Computed values

compound  case  theory  remark  thermodynamic threshold energy at 0 K [eV]
the gas-phase dissociative electron attachment e⁻ + Co(vtms)(CO)2(NO) → Co(vtms)(CO)(NO)⁻ + CO  vtms: vinyltrimethylsilane  PBE0-D3(BJ)//ωB97X-D3(BJ)  not checked against measurements; the double hybrid and the other functionals disagree  -0.07
gas-phase ion-pair formation e⁻ + Ta(NEt)F3 → Ta(NEt)F2⁺ + F⁻ + e⁻  -  CCSD(T)//ωB97X-D3(BJ)  not checked against measurements  11.07
the gas-phase dissociative electron attachment e⁻ + Cu(OtBu) → Cu + OtBu⁻  -  CCSD(T)//ωB97X-D3(BJ)  not checked against measurements  1.05
the gas-phase dissociative electron attachment e⁻ + Mg(OH)(dmap) → Mg(OH) + dmap⁻  dmap: 1-dimethylamino-2-propoxo  ωB97M-V//ωB97X-D3(BJ)  not checked against measurements  3.11
the gas-phase dissociative ionization e⁻ + Mg(SMe)2 → Mg(SMe) + SMe⁺ (rearranged) + 2 e⁻  -  ωB97M-V//ωB97X-D3(BJ)  not checked against measurements  11.10
gas-phase electron-impact dissociative ionization MgCl(NiPr2) + e⁻ → Cl⁺ + Mg(NiPr2) + 2e⁻  -  PBE0-D3(BJ)//ωB97X-D3(BJ)  not checked against measurements  17.80
the gas-phase dissociative electron attachment e⁻ + Pd(NH2)(acac) → Pd(NH2) + acac⁻  acac: acetylacetonato  ωB97M-V//ωB97X-D3(BJ)  not checked against measurements  0.05
the gas-phase ion-pair formation e⁻ + Si(NMe2)(OMe) → Si(OMe)⁻ + NMe2⁺ (rearranged) + e⁻  -  CCSD(T)//ωB97X-D3(BJ)  not checked against measurements  9.29
gas-phase dissociative ionization e⁻ + HfF(NMe2) → HfF + NMe2⁺ (rearranged) + 2 e⁻  -  ωB97M-V//ωB97X-D3(BJ)  not checked against measurements  9.58
gas-phase ion-pair formation e⁻ + Ge(NMe2)2 → Ge(NMe2)⁻ + NMe2⁺ (rearranged) + e⁻  -  B2GP-PLYP-D3(BJ)//ωB97X-D3(BJ)  not checked against measurements; a ground state's spin is unsure  8.41
gas-phase ion-pair formation e⁻ + SnCl3(hfac) → SnCl3⁺ + hfac⁻ + e⁻  hfac: hexafluoroacetylacetonato  r2SCAN-D4//ωB97X-D3(BJ)  not checked against measurements  7.70
the gas-phase dissociative ionization e⁻ + CoCp(C2Me2) → CoCp⁺ + MeC≡CMe + 2 e⁻  C2Me2: 2-butyne  PBE0-D3(BJ)//ωB97X-D3(BJ)  not checked against measurements; a ground state's spin is unsure  8.74
the gas-phase dissociative electron attachment e⁻ + Sc(OH)(OEt)2 → Sc(OEt)2⁻ + OH  -  B2GP-PLYP-D3(BJ)//ωB97X-D3(BJ)  not checked against measurements  4.78
gas-phase dissociative ionization e⁻ + Ga(MeCp)Me → Ga(MeCp) + CH3⁺ + 2 e⁻  -  CCSD(T)//ωB97X-D3(BJ)  not checked against measurements  10.09
the gas-phase dissociative electron attachment e⁻ + AlCl2(StBu) → AlCl(StBu) + Cl⁻  -  CCSD(T)//ωB97X-D3(BJ)  not checked against measurements  1.48
gas-phase ion-pair formation e⁻ + CoCp(CO)(NCMe) → Co(CO)(NCMe)⁺ + Cp⁻ + e⁻  NCMe: acetonitrile  r2SCAN-D4//ωB97X-D3(BJ)  not checked against measurements; a ground state's spin is unsure  7.33
the gas-phase ion-pair formation e⁻ + FeCpMe(CO)2 → FeCpMe(CO)⁻ + CO⁺ + e⁻  -  B2GP-PLYP-D3(BJ)//ωB97X-D3(BJ)  not checked against measurements; the double hybrid and the other functionals disagree; spin-contaminated  15.57
ligand-cation channel of electron-impact ionization of Mg(OH)(Me-amd) vapor, giving rearranged Me-amd⁺, neutral Mg(OH) and 2 e⁻  Me-amd: N,N'-dimethylacetamidinato  PBE0-D3(BJ)//ωB97X-D3(BJ)  not checked against measurements  12.32
gas-phase dissociative ionization e⁻ + AcOtBu → (CH3)3COCO + CH3⁺ + 2 e⁻  parent molecule: tert-butyl acetate  CCSD(T)//ωB97X-D3(BJ)  -  13.73
the gas-phase dissociative ionization e⁻ + In(NMe2) → In + NMe2⁺ (rearranged) + 2 e⁻  -  CCSD(T)//ωB97X-D3(BJ)  not checked against measurements  8.26
the gas-phase dissociative electron attachment e⁻ + MoCl5(NH2) → MoCl5 + NH2⁻  -  CCSD(T)//ωB97X-D3(BJ)  not checked against measurements; some of this molecule's thresholds have a large triples correction  0.90
gas-phase dissociative ionization e⁻ + Si(CH2tBu)F3 → SiF3⁺ + CH2tBu + 2 e⁻  -  CCSD(T)//ωB97X-D3(BJ)  not checked against measurements  13.33
gas-phase dissociative ionization e⁻ + HfF2(NMe2) → HfF2 + NMe2⁺ (rearranged) + 2 e⁻  -  ωB97M-V//ωB97X-D3(BJ)  not checked against measurements; the spin-orbit correction may lower a closed shell slightly too much  9.55
gas-phase dissociative ionization e⁻ + CoCp(PF3) → CoCp + PF3⁺ + 2 e⁻  -  ωB97M-V//ωB97X-D3(BJ)  not checked against measurements  13.07
ligand-cation channel of electron-impact ionization of TaCl4(Me-amd) vapor, giving rearranged Me-amd⁺, neutral TaCl4 and 2 e⁻  Me-amd: N,N'-dimethylacetamidinato  r2SCAN-D4//ωB97X-D3(BJ)  not checked against measurements  12.20
gas-phase ion-pair formation e⁻ + La(SiMe3)Cl2 → LaCl2⁻ + SiMe3⁺ + e⁻  -  B2GP-PLYP-D3(BJ)//ωB97X-D3(BJ)  not checked against measurements  7.27
the gas-phase dissociative ionization e⁻ + Co(CO)2(NO)(PMe3) → Co(CO)(NO)(PMe3)⁺ + CO + 2 e⁻  -  ωB97M-V//ωB97X-D3(BJ)  not checked against measurements; far from the other functionals; spin-contaminated  7.58
gas-phase dissociative ionization e⁻ + ScCp2(SiH3) → ScCp(SiH3)⁺ + Cp + 2 e⁻  -  PBE0-D3(BJ)//ωB97X-D3(BJ)  not checked against measurements  10.38
gas-phase dissociative electron attachment e⁻ + Mg(OH)(dmap) → Mg(dmap)⁻ + OH  dmap: 1-dimethylamino-2-propoxo  B2GP-PLYP-D3(BJ)//ωB97X-D3(BJ)  not checked against measurements  4.34
the gas-phase dissociative ionization e⁻ + SiMe2(OtBu) → SiMe2 + OtBu⁺ (rearranged) + 2 e⁻  -  CCSD(T)//ωB97X-D3(BJ)  not checked against measurements  9.77
gas-phase dissociative electron attachment e⁻ + MnCp(CO)2(OH2) → Mn(CO)2(OH2) + Cp⁻  -  r2SCAN-D4//ωB97X-D3(BJ)  not checked against measurements; the double hybrid and the other functionals disagree  2.37
gas-phase ion-pair formation e⁻ + InBr3(OMe2) → InBr2(OMe2)⁺ + Br⁻ + e⁻  -  CCSD(T)//ωB97X-D3(BJ)  not checked against measurements  6.92